C_Si–H complex near the SiO2/4H-SiC(11-20) interface, 0.9 Å into the 4H-SiC from interface 1; HSE06 (remark: one site in one model; its depth differs with its charge; not checked against measurements); binding energy with respect to atomic H (positive = exothermic binding), q = 0 → 0: 2.03 eV
N on Si's site with added H near the interface of SiO2 on Si0.75Ge0.25(001) strained to Si, 2.4 Å into the Si0.75Ge0.25 from interface 1; HISS (remark: one site in one model; includes a wider rearrangement of the stack; not checked against measurements); binding energy with respect to atomic H (positive = exothermic binding), q = +1 → +1: 2.46 eV; binding energy with respect to atomic H (positive = exothermic binding), q = 0 → 0: 2.41 eV; binding energy with respect to atomic H (positive = exothermic binding), q = -1 → -1: 2.47 eV; energy gain upon attaching an isolated hydrogen atom with the electron chemical potential at the VBM of Si0.75Ge0.25: 2.46 eV; binding energy with respect to free atomic hydrogen for a mid-gap Fermi level in Si0.75Ge0.25 (positive means favourable): 2.41 eV; binding energy relative to an isolated H atom with the Fermi level at the conduction band minimum of Si0.75Ge0.25 (positive = bound): 2.47 eV
tungsten substituting for zinc together with added hydrogen near the amorphous Al2O3/amorphous InGaZn4O7 interface, 0.0 Å into the amorphous Al2O3 from interface 1; r²SCAN (remark: one site in one model; the passivant doesn't stay bonded at the defect; its depth differs with its charge; not checked against measurements); binding energy with respect to atomic H (positive = exothermic binding), q = +4 → +4: 2.58 eV; binding energy with respect to atomic H (positive = exothermic binding), q = +3 → +3: 2.29 eV; E_bind of H (isolated-atom reference, positive = stable against loss of the atom), EF at the amorphous InGaZn4O7 VBM: 3.72 eV; binding energy of H relative to a free H atom (positive if bound), Fermi level at midgap of amorphous InGaZn4O7: 3.06 eV; energy released on binding a free H atom, with the Fermi level at the conduction-band minimum of amorphous InGaZn4O7: 2.30 eV
C on O's site with added H near the interface of amorphous SiO2 on β-Ga2O3(-201), 3.2 Å into the β-Ga2O3 from interface 1; HSE06 (remark: one site in one model; includes a wider rearrangement of the stack; not checked against measurements); binding energy with respect to atomic H (positive = exothermic binding), q = +3 → +3: 4.00 eV; binding energy with respect to atomic H (positive = exothermic binding), q = +2 → +2: 2.21 eV